Calculated properties

Calculations on Hf₂SnSiO₈ (space group I-4m2) with MACE-MPA-0+D3(BJ) (machine-learned potential) yield a Voigt–Reuss–Hill shear modulus of 57.81 GPa, a Young's modulus (Voigt–Reuss–Hill average) of 158.6 GPa, a highest phonon frequency at q = 0 for the cell used in the calculation of 933.7 cm⁻¹, a Poisson's ratio (Voigt–Reuss–Hill average) of 0.372, an aggregate compressional wave velocity VP of 6.261 km/s and a polycrystalline transverse sound velocity of 2.829 km/s.
With PET-OMat-S (machine-learned potential), we obtain for the ruthenium iridium nickel silicide RuIr₂NiSi₈ (space group Cmmm) a Voigt–Reuss–Hill shear modulus of 43.93 GPa, a Young's modulus (Voigt–Reuss–Hill average) of 121.0 GPa, a highest phonon frequency at q = 0 for the cell used in the calculation of 380.8 cm⁻¹, a Poisson's ratio (Voigt–Reuss–Hill average) of 0.378, an aggregate compressional wave velocity VP of 5.617 km/s and a polycrystalline transverse sound velocity of 2.489 km/s.
Calculations on Ba2ZrTaO6 (space group Fm-3m) with MACE-MPA-0 (machine-learned potential) yield a Voigt–Reuss–Hill shear modulus of 75.04 GPa, a Young's modulus (Voigt–Reuss–Hill average) of 192.4 GPa, a highest phonon frequency at q = 0 for the cell used in the calculation of 637.5 cm⁻¹, a Poisson's ratio (Voigt–Reuss–Hill average) of 0.282, an aggregate compressional wave velocity VP of 5.850 km/s and a polycrystalline transverse sound velocity of 3.222 km/s.
Calculations on Cs2PtI6 (space group Fm-3m) with PET-MAD-S 1.6 (machine-learned potential) yield a Voigt–Reuss–Hill shear modulus of 6.03 GPa, a Young's modulus (Voigt–Reuss–Hill average) of 14.88 GPa, a second-order elastic constant C11 of 15.19 GPa, a second-order elastic constant C12 of 6.40 GPa, a second-order elastic constant C44 of 7.45 GPa and a Poisson's ratio (Voigt–Reuss–Hill average) of 0.234.
With PET-OMAD-S (machine-learned potential), we obtain for TiSi₃C₄ (space group P3m1) a Voigt–Reuss–Hill shear modulus of 105.6 GPa, a Young's modulus (Voigt–Reuss–Hill average) of 268.2 GPa, a second-order elastic constant C11 of 392.0 GPa, a second-order elastic constant C12 of 108.4 GPa, a second-order elastic constant C13 of 81.19 GPa and a second-order elastic constant C33 of 426.9 GPa.
With MACE-MPA-0 (machine-learned potential), we obtain for the titanium tantalum niobium carbide TiTa₃NbC₅ (space group R3m) a Voigt–Reuss–Hill shear modulus of 208.1 GPa, a Young's modulus (Voigt–Reuss–Hill average) of 518.9 GPa, a second-order elastic constant C11 of 604.2 GPa, a second-order elastic constant C12 of 191.9 GPa, a second-order elastic constant C13 of 223.9 GPa and a second-order elastic constant C33 of 584.4 GPa.
Calculations on Nb2WMo2 (space group I4/mmm) with MACE-MPA-0 (machine-learned potential) yield a Voigt–Reuss–Hill shear modulus of 86.19 GPa, a Young's modulus (Voigt–Reuss–Hill average) of 233.9 GPa, a second-order elastic constant C11 of 490.4 GPa, a second-order elastic constant C12 of 170.4 GPa, a second-order elastic constant C13 of 161.3 GPa and a second-order elastic constant C33 of 487.1 GPa.
Calculations on Lu₃ScGa₂Al₂O₁₂ (space group R3) with GGA-PBE yield a Voigt–Reuss–Hill shear modulus of 77.03 GPa, a Young's modulus (Voigt–Reuss–Hill average) of 197.4 GPa, a second-order elastic constant C11 of 315.0 GPa, a second-order elastic constant C12 of 151.5 GPa, a second-order elastic constant C13 of 76.95 GPa and a second-order elastic constant C33 of 188.4 GPa.
Calculations on intermetallic MnFe₂Co (space group P4mm) with MACE-MPA-0 (machine-learned potential) yield a Voigt–Reuss–Hill shear modulus of 84.45 GPa, a Young's modulus (Voigt–Reuss–Hill average) of 214.9 GPa, a second-order elastic constant C11 of 233.5 GPa, a second-order elastic constant C12 of 118.2 GPa, a second-order elastic constant C13 of 129.8 GPa and a second-order elastic constant C33 of 197.8 GPa.
With SevenNet-l3i5 (machine-learned potential), we obtain for Co4Pd3 (space group C2/m) a Voigt–Reuss–Hill shear modulus of 58.09 GPa, a Young's modulus (Voigt–Reuss–Hill average) of 155.9 GPa and a Poisson's ratio (Voigt–Reuss–Hill average) of 0.342.
Calculations on RbAlGeO₄ (space group P6₃) with MACE-MPA-0 (machine-learned potential) yield a Voigt–Reuss–Hill shear modulus of 33.56 GPa, a Young's modulus (Voigt–Reuss–Hill average) of 84.31 GPa, a second-order elastic constant C11 of 90.10 GPa, a second-order elastic constant C12 of 30.65 GPa, a second-order elastic constant C13 of 32.13 GPa and a second-order elastic constant C33 of 168.0 GPa.
With GGA-PBEsol, we obtain for Cd₂SO (space group P4/mmm) a Voigt–Reuss–Hill shear modulus of 42.12 GPa, a Young's modulus (Voigt–Reuss–Hill average) of 111.2 GPa, a ΔE_mix vs. Fm-3m CdO and Fm-3m CdS of 173.7 meV/atom, a Poisson's ratio (Voigt–Reuss–Hill average) of 0.320, an aggregate compressional wave velocity VP of 4.800 km/s and a polycrystalline transverse sound velocity of 2.470 km/s.
Calculations on the strontium calcium platinum oxide SrCaPt₃O₈ (space group R3m) with SevenNet-0 (machine-learned potential) yield a Voigt–Reuss–Hill shear modulus of 38.87 GPa, a Young's modulus (Voigt–Reuss–Hill average) of 105.5 GPa, a highest phonon frequency at q = 0 for the cell used in the calculation of 582.3 cm⁻¹, a ΔE_mix vs. R-3m Ca₂Pt₃O₈ and R-3m Sr₂Pt₃O₈ of 3.581 meV/atom, a Poisson's ratio (Voigt–Reuss–Hill average) of 0.357 and an aggregate compressional wave velocity VP of 4.802 km/s.
Calculations on hafnium germanate (HfGeO₄) (space group Cmmm) with MACE-MPA-0+D3(BJ) (machine-learned potential) yield a Voigt–Reuss–Hill shear modulus of 105.4 GPa, a Young's modulus (Voigt–Reuss–Hill average) of 269.4 GPa, a Poisson's ratio (Voigt–Reuss–Hill average) of 0.278, an aggregate compressional wave velocity VP of 6.582 km/s, a polycrystalline transverse sound velocity of 3.649 km/s and a Debye temperature from elastic constants of 543.8 K.
With SevenNet-l3i5 (machine-learned potential), we obtain for Nb₂WCN₂ (space group Amm2) a Voigt–Reuss–Hill shear modulus of 118.0 GPa and a Young's modulus (Voigt–Reuss–Hill average) of 313.5 GPa.
Calculations on the lutetium bismuth vanadium oxide LuBiV₂O₈ (space group I-4) with MACE-MPA-0+D3(BJ) (machine-learned potential) yield a Voigt–Reuss–Hill shear modulus of 53.69 GPa, a Young's modulus (Voigt–Reuss–Hill average) of 143.5 GPa, a highest phonon frequency at q = 0 for the cell used in the calculation of 808.2 cm⁻¹, a ΔE_mix vs. I41/a BiVO₄ and I41/a LuVO₄ of 10.76 meV/atom, a Poisson's ratio (Voigt–Reuss–Hill average) of 0.336 and an aggregate compressional wave velocity VP of 5.591 km/s.